diamond cubic elemental silicon in Fd-3m, point defect Ta(i), defect charge +1, total spin 1, approximate point group C3v / HSE06 (remark: the ground state is unsure; sensitive to the k-mesh) / combined contribution of all silicon atoms to the net spin magnetisation: 1.26 electrons / combined contribution of all tantalum atoms to the net spin magnetisation: 0.74 electrons